Formula & Case & Functional & Remark & Result \\
\hline
otherwise H-covered Si(110) & band of the bend of SiH bonded to three Si (4 modes per cell) at the reacting site before the step AsH3(g) → AsH2* + H* (at two bonded surface atoms (bare Si and bare Si)), 1.3 nm² cell & r²SCAN+rVV10 & not checked against measurements; this method's intensities are noisy on Si and Ge, and weak ones by twofold or more & IR intensity per cell with the field normal to the surface 2.2 km/mol \\
α-cristobalite SiO2(101) with 4.9 single silanols per nm² & band of the O-H stretch of OH bonded to Si (the higher in wavenumber of 2 such; 2 modes per cell) at the reacting site after the step Hf-O-H* + HfCl4 → Hf-O-HfCl3* + HCl (earlier: HfCl4 binds at O-H and loses Cl as HCl, then H2O replaces the grafted group's Cl with OH, releasing HCl (three times)), 1.6 nm² cell & r²SCAN+rVV10 & not checked against measurements; the product may have lower forms & IR intensity per cell with the field normal to the surface 17 km/mol \\
(0001) face of beta-Si3N4 carrying 6.0 NH2 sites and 6.0 NH sites per nm² & band of the Si-H stretch of SiH3 bonded to N (2 modes per cell) at the reacting site after the step N-H* + SiH3(NiPr2) → N-SiH3* + HNiPr2, 1.5 nm² cell & rev-vdW-DF2 & not checked against measurements; the product may have lower forms & IR intensity per cell with the field normal to the surface 56 km/mol \\
ZrO2(-111) (monoclinic, hydroxylated, 4.5 bridging OH/nm²) & band of the rock of CH3 bonded to Si (mixed with the antisymmetric Si-C stretch of CH3 bonded to Si; the 2nd highest in wavenumber of 3 such; 2 modes per cell) at the reacting site after the step O-H* + SiMe3(NMe2) → O-SiMe3* + HNMe2, 1.3 nm² cell & rev-vdW-DF2 & not checked against measurements; the product may have lower forms & IR intensity per cell with the field normal to the surface 0.0 km/mol \\
hydroxylated m-HfO2(-111) with 2.3 terminal and 2.3 bridging OH groups per nm² & band of the scissor of CH2 bonded to C and S (one mode per cell) at the reacting site after the step OH* + EtSH → SEt* + H2O, 1.3 nm² cell & r²SCAN+rVV10 & not checked against measurements; the product may have lower forms & IR intensity per cell with the field normal to the surface 0.0 km/mol \\
clean (0001) surface of ruthenium & band of the in-plane vibration of H bonded to three Ru (the lower in wavenumber of 2 such; one mode per cell) at the reacting site before the step OMe* + H* → MeOH (earlier: MeOH dissociates at a bond to H), 1.0 nm² cell & PBEsol & not checked against measurements & IR intensity per cell with the field normal to the surface 0.1 km/mol \\
hydrogen-terminated Si0.5Ge0.5(100) (2×1 reconstruction, one hydrogen atom at each end of every dimer) & band of the Si-H stretch of SiH bonded to two Ge and Si (mixed with the Si-H stretch of SiH bonded to three Ge; 2 modes per cell) at the reacting site before the step Si-H* + Hf(NMe2)4 → Si-Hf(NMe2)3* + HNMe2, 1.2 nm² cell & r²SCAN+rVV10 & not checked against measurements; this method's intensities are noisy on Si and Ge, and weak ones by twofold or more; one random arrangement of the alloy & IR intensity per cell with the field normal to the surface 49 km/mol \\
clean (0001) surface of cobalt & band of the antisymmetric C-H stretch of CH2 bonded to C and S (mixed with the antisymmetric C-H stretch of CH3 bonded to C; one mode per cell) at the reacting site after the step EtSH → SEt* + H* (EtSH dissociates at a bond to H), 0.8 nm² cell & r²SCAN+rVV10 & not checked against measurements; the product may have lower forms & IR intensity per cell with the field normal to the surface 1.1 km/mol \\
Ge(100)-(2×1), with one H on each dimer atom & band of the umbrella of CH3 bonded to N (6 modes per cell) at the reacting site after the step Ge-H* + Hf(NMe2)4 → Ge-Hf(NMe2)3* + HNMe2, 1.3 nm² cell & PBEsol & not checked against measurements; the product may have lower forms & IR intensity per cell with the field normal to the surface 9.4 km/mol \\
α-Al2O3(0001) (hydroxylated, bridging OH: 15.3 nm⁻²) & band of the Mo-F stretch of F bonded to Mo (one mode per cell) at the reacting site after the step O-MoF5* + H2O → O-MoF4(OH)* + HF (earlier: MoF6 binds at O-H and loses F as HF), 1.4 nm² cell & PBEsol & not checked against measurements; the product may have lower forms; rough, from few k-points & integrated IR absorption intensity per cell, summed over both in-plane polarisations 160 km/mol \\